Calculated properties

We ran DFT-r2SCAN on an In atom (bonded to 6 O at 2.14 to 2.29 Å) in non-crystalline In–Ga–Zn oxide with [In]:[Ga]:[Zn] = 3:1:2 (defect-free, quenched sample 4) (remark: such values missed their lab check, which had only other elements; a learned potential made the glass) and found that its C_Q (e²qQ/h) of ¹¹⁵In is 165 MHz and its quadrupole asymmetry parameter η is 0.73.
We ran HSE06 ΔSCF on r²SCAN geometries on a Zn atom (with a share of the trapped electrons; neighbours O at 1.96, 1.97 and 1.97 Å; nearest metal In at 2.73 Å; 2.45 Å from the defect) at interstitial H (charge -1; as a hydroxyl; nearest metals Zn at 2.4 Å, Zn at 2.6 Å, In at 2.8 Å, In at 2.8 Å and In at 2.9 Å) in amorphous InGaZnO4 (remark: not checked against measurements; a learned potential made the glass; it may ionize in a larger cell; metals trap two of the electrons, and in HSE06 such forms are almost never as stable as charge +1; without the cell's charged background, about 0.2 eV higher per unit of positive charge) and found that its Zn 2p XPS binding energy shift vs. the mean over Zn atoms in the defect-free film is -0.84 eV.
We ran transition-state theory on r²SCAN+rVV10 on tricarbonyl(trimethylenemethane)ruthenium adsorbed on a full inhibitor layer of butanoic acid (bound by nPrCOOH + OH* → C4H7O2* + H2O; 3.4 per nm²) on amorphous SiO2 with 4.1 OH per nm² (1.45 nm² cell) (remark: not checked against measurements; one patch of a glass that a learned potential made; the slab has a lower form; with estimated vibrations) and found that its Arrhenius desorption activation energy of the intact molecule at 250 °C is 0.58 eV, its log10 of the prefactor of molecular desorption in s⁻¹ at 250 °C is 17.6, its lg(k_des/s⁻¹), molecular desorption, T = 150 °C is 10.6, its lg(k_des/s⁻¹), molecular desorption, T = 250 °C is 11.9 and its lg(k_des/s⁻¹), molecular desorption, T = 350 °C is 12.8.
We ran harmonic transition-state theory on RPBE//rev-vdW-DF2 on the elementary step *NO → *N + *O on Rh(111) and found that its log10 of the forward rate constant in s⁻¹ at 200 °C is -4.6, its log10 of the forward rate constant in s⁻¹ at 300 °C is -1.5, its log10 of the forward rate constant in s⁻¹ at 400 °C is 0.6 and its log10(k_rev/s⁻¹) at 300 °C, per site at unit coverages is -7.4.
We ran DFT-r2SCAN on Ru at the Σ13 (510)[001] symmetric tilt grain boundary in fcc Cu (substituting for Cu 1.9 Å from the boundary plane, one solute atom per 0.98 nm²) (remark: this method missed its lab check) and found that its solute segregation energy, referenced to a substitutional site in bulk Cu (negative values favour segregation) is 0.01 eV.
We ran rev-vdW-DF2 on Os on W's site in free-standing monolayer 2H-WS2 (remark: such values missed their lab check) and found that its (2+/1+) level relative to the valence band maximum is -0.13 eV, its (2+/1+) level's depth below the conduction band minimum is 1.99 eV, its defect level ε(+2/+1) with respect to the vacuum level is -6.06 eV, its (1+/0) level relative to the valence band maximum is 0.66 eV, its (1+/0) level's depth below the conduction band minimum is 1.20 eV and its defect level ε(+1/0) with respect to the vacuum level is -5.27 eV.
We ran PBEsol on r²SCAN geometries on an excess Co atom dissolved in porous OSG (SiCOH) at two methyl groups per three Si (charge +1, mean over cells) (remark: not checked against measurements; the glass is a bond-switching model; a saddle is unconfirmed; a lower path may be missing) and found that its energy barrier to migrate 10 Å from the most stable site is 0.80 eV.
When the reaction cyclo[CCHCHCHCHCH]* → cyclo[CCCHCHCHCH]* + H* on Ru/Si-terminated CsCl-type RuSi(110) is calculated with harmonic transition-state theory on RPBE//rev-vdW-DF2, the log10 of the forward rate constant in s⁻¹ at 200 °C is 6.7, the log10 of the forward rate constant in s⁻¹ at 300 °C is 7.9, the log10 of the forward rate constant in s⁻¹ at 400 °C is 8.7 and the log10(k_rev/s⁻¹) at 300 °C, per site at unit coverages is 9.1.
When the gas-phase ion-pair formation e⁻ + ZrOI2 → ZrI2⁺ + O⁻ + e⁻ is calculated with PBE0-D3(BJ)//ωB97X-D3(BJ) (remark: not checked against measurements), the 0 K thermochemical threshold energy is 13.02 eV.
We ran detailed balance with unit sticking on rev-vdW-DF2 on CO2 on the Al/Ir-terminated (110) surface of IrAl (remark: this method missed its lab check on binding energies) and found that its lg(k_des/s⁻¹) at T = 200 °C is 11.7, its lg(k_des/s⁻¹) at T = 300 °C is 12.6 and its lg(k_des/s⁻¹) at T = 400 °C is 13.2.
We ran PBE0-D3(BJ) on r²SCAN+rVV10 geometries on the reaction Si-O + NH3 → Si-NH2 + H-O of one molecule with one Si-O bond in Al2SiO5 in non-crystalline form (at one 1.57 Å bond picked as typical, with the attacked Si bonded to 4 O, and the leaving O to 1 Si and 1 Al at an angle of 162° to the bond) (remark: barely checked against measurements; a learned potential made the glass; other bonds change too; probably about 0.2 eV too low, to judge by coupled cluster on molecules; the search is unsure in glasses with a metal; includes the molecule's move from another atom, where it may react more easily; the attacked bond doesn't fully break) and found that its activation energy relative to the molecule's lowest-energy state next to the bond is 3.78 eV.
When AlH2(N(CH3)3)* → AlH(N(CH3)3)* + H* on Al-terminated Al3Ta(110) is calculated with rev-vdW-DF2 (remark: this method puts whole depositions too far uphill), the reaction energy with each species adsorbed separately is 0.62 eV.
We ran transition-state theory on r²SCAN+rVV10 on (ethylcyclopentadienyl)(pyrrolyl)ruthenium adsorbed on a full inhibitor layer of (dimethylamino)trimethylsilane (bound by SiMe3(NMe2) → SiC5H14N* + ½ H2; 1.9 per nm²) on clean Ru(0001) (1.57 nm² cell, gas at 10 Pa) (remark: not checked against measurements; with estimated vibrations) and found that its base-10 logarithm of the equilibrium fractional coverage of the intact adsorbate at 250 °C, without reactions is -8.0.
We ran DFT-r2SCAN on an Ru atom inserted into amorphous Si2N2O (charge 0, mean over cells) (remark: not checked against measurements; a learned potential made the glass; the guest binds to a flaw of the glass in some cells) and found that its energy barrier to migrate 10 Å from the most stable site is 3.01 eV.
When the Cr–Se pair (neutral atoms, isolated) (lowest electronic state found, head-on collision, by centre-of-mass energy) is calculated with scalar-relativistic LDA (remark: not checked against measurements), the distance of closest approach r_0 at E = 1000 eV is 0.546 Å and the distance of closest approach r_0 at E = 3000 eV is 0.3836 Å.
When the Cr–Pd pair (neutral atoms, isolated) (lowest electronic state found, head-on collision, by centre-of-mass energy) is calculated with scalar-relativistic Hartree-Fock (remark: not checked against measurements), the distance of closest approach r_0 at E = 1000 eV is 0.601 Å and the distance of closest approach r_0 at E = 3000 eV is 0.4188 Å.
When a Cl atom (in Cl2P; bonded to P, and to Ir of the surface) of reacted PCl3 (split into Cl2P (on Ir and O) and Cl (on Ir)) on Ir(111) surface with a 1/4 ML (2×2) oxygen overlayer in fcc hollow sites (coverage 0.98 per nm²) is calculated with r²SCAN on r²SCAN+rVV10 geometries (remark: other products may be lower), the ground-state Bader charge of Cl is -0.40 e, the Cl Bader charge (core-hole state, incl. hole charge) is 0.05 e and the Bader electrons gained by the adsorbate upon core-hole creation (overestimates the charge transfer) is 0.69.
We ran r²SCAN+rVV10+SOC on free-standing monolayer 1T-ZrSe2 (remark: such values missed their lab check) and found that its VBM w.r.t. vacuum is -5.83 eV.
We ran DFT-r2SCAN on an O atom (bonded to 1 In, 1 Ga and 1 Zn at 1.84 to 2.05 Å) in non-crystalline In–Ga–Zn oxide with [In]:[Ga]:[Zn] = 4:1:1 (defect-free, quenched sample 3) (remark: such values missed their lab check; a learned potential made the glass) and found that its ¹⁷O quadrupole coupling C_Q (eQV_zz/h) is 5.73 MHz and its quadrupole asymmetry parameter η is 0.48.
When the decomposition of chemisorbed or physisorbed NCH2CHN to surface-bound NCHCHN and H on Al/Ni-terminated NiAl(110) is calculated with RPBE//rev-vdW-DF2, the intrinsic activation energy of the surface step, from the adsorbed reactant is 1.02 eV.
We ran r²SCAN+rVV10 on the reaction TiCl4 → TiCl3* + Cl* (dissociative adsorption) on Mo(110), with half a layer of O in threefold hollows (2×1) (1.12 nm² cell) (remark: the saddle covers only a later part of the step) and found that its zero-point contribution to the forward activation energy, from the start of the path is 0.00 eV and its zero-point energy correction to the transition-state energy relative to the separated reactants is 0.01 eV.
We ran r²SCAN on HSE06 geometries on Al on Si's site next to interstitial O in 4H-SiC (space group P63mc) (4H polytype, charge 0, spin 1/2, on the quasi-cubic site of Si, about Cs symmetry, nucleus: Al with 1 O at 1.86 Å and 4 C at 1.93 to 2.36 Å, part of the defect, 2.36 Å from the atom with the most spin) (remark: the isotropic part lacks core polarization) and found that its isotropic component of the aluminum-27 hyperfine interaction is -10.3 MHz and its b(²⁷Al) = (A_∥ − A_iso)/2 is 1.11 MHz.
When a surface Hf atom (bonded to 6 O, and to Br of the adsorbate; 1.5 Å below the adsorbate-free surface's top heavy atom) beside the adsorbed product of the step O-HfBr3* + H2O → O-HfBr2(OH)* + HBr (earlier: HfBr4 binds at O-H and loses Br as HBr) on surface-hydroxylated m-HfO2(-111) (2.3 OH_t and 2.3 OH_br per nm²) (coverage 0.76 per nm²) is calculated with HSE06 ΔSCF on r²SCAN+rVV10 geometries (remark: its lab check passed, but had no case like this; the product may have lower forms; less sure for a transition metal in a compound), the Hf 4f7/2 chemical shift referenced to the substrate's own Hf 4f7/2 line is 0.56 eV.
We ran rev-vdW-DF2 on the reaction Mo(NH)Br3* → MoBr3* + NH* on Mo/N-terminated β-Mo2N(001) (remark: a reactant or product has no intact minimum) and found that its breaking Mo-N bond distance at the TS is 2.96 Å, its transition-state imaginary-mode wavenumber with immobile slab atoms, sign dropped is 79 cm⁻¹, its Q_ads^TS (Bader, net) is -1.53 e and its ZPE correction to E_a,fwd is -0.03 eV.
When MgGa (space group I41/a) (r2SCAN structure) is calculated with LAK + Boltzmann transport with a constant mean free path (remark: not checked against measurements), the transverse orbital magnetoresistance ratio averaged over three axes for field times mean free path of 100 T nm is 3.5 %, the transverse orbital magnetoresistance ratio averaged over three axes for field times mean free path of 1000 T nm is 64 %, the longitudinal orbital magnetoresistance Δρ/ρ at Bℓ = 100 T nm, averaged over three axes is 2.1 % and the longitudinal orbital magnetoresistance Δρ/ρ at Bℓ = 1000 T nm, averaged over three axes is 29 %.
When AlMe2Cl adsorbed on fluorinated α-Al2O3(0001), with 15.3 bridging F per nm² (coverage 0.73 per nm², intact) is calculated with RPBE-D3//r²SCAN+rVV10 (remark: not checked against measurements; counts from the monomer, though the vapour can be largely dimers), the adsorbate binding energy E_b (more negative = stronger binding) is -0.38 eV.
When the reaction Mg* + F* + Si(CH3)3(OCH3)(g) → Mg(OCH3)* + SiF(CH3)3(g) at a top Mg atom (originally bonded to 5 F) on MgF2(110) surface (1.58 nm² cell) is calculated with ωB97M-V//r²SCAN+rVV10 (remark: not checked against measurements), the ΔE_rxn for the ligand-uptake step is 0.09 eV.
We ran ωB97M-V//ωB97X-D3(BJ) on the gas-phase dissociative electron attachment e⁻ + Sn(SMe)4 → Sn(SMe)3⁻ + SMe (remark: not checked against measurements) and found that its 0 K thermochemical threshold energy is -0.11 eV.
When the gas-phase dissociation PEt → P + C2H5 is calculated with CCSD(T)//ωB97X-D3(BJ) (remark: not checked against measurements), the BDE(0 K) is 2.51 eV.
When water-induced Si–Cl bond scission in the Si(SiH3)3–Cl cluster model of post-halogen-etch Si in aqueous media (3 further explicit waters, in pure water, associative path) is calculated with ωB97M-V/SMD//B3LYP-D4 (remark: this method missed its lab check), the electronic energy ΔE of the prereaction complex referenced to the free reactants is -29.1 kJ mol⁻¹, the E_el(adduct intermediate) − E_el(separated reactants) is -33.6 kJ mol⁻¹, the electronic energy of TS2 (Si-Cl bond cleavage and H transfer) relative to the separated reactants is -20.7 kJ mol⁻¹ and the product complex (PC) electronic energy relative to infinitely separated reactants is -35.5 kJ mol⁻¹.
When an O atom (bonded to 1 Hf at 2.01 Å and 2 W at 2.02 to 2.09 Å; 2.6 Å from the defect's centre; 1.6 Å into the monoclinic HfO2(010) from the electrode's outer plane) at interstitial N (1.7 Å into the monoclinic HfO2(010) from the electrode's outer plane) in a stack of metal-insulator-metal stack (monoclinic HfO2(010), W(110) electrodes, O excess of 5.6 atoms/nm²) is calculated with PBEsol ΔSCF on r²SCAN geometries (remark: atoms' shifts narrowly missed their lab check; one small model of the interface; atoms move off their sites; the oxide's binding energies are probably too high), the O 1s BE (vs. E_F, calibrated to one measured line) is 530.48 eV.
We ran ωB97M-V//ωB97X-D3(BJ) on the gas-phase dissociation TaCl4(NMe2)⁻ → TaCl3(NMe2)⁻ + Cl (remark: not checked against measurements; a ground state's spin is unsure; spin-contaminated) and found that its fragmentation energy at 0 K is 4.71 eV.